{"formula": "MgYb2Se4", "sg": "Fd-3m", "xc": "r2SCAN+rVV10", "V/N [A^3/atom]": 27}